Computed values

crystal & space group & system & functional & result \\
\hline
Mn2PdAl3 & P4/mmm & spins alternating (110) planes & DFT (PBEsol) & magnetic moment per atom 0.00 Bohr magnetons per atom \\
Al$_3$NiCu$_2$ & P4/mmm, no. 123 & - & hybrid DFT (HSE06) & calculated band gap 0.00 eV \\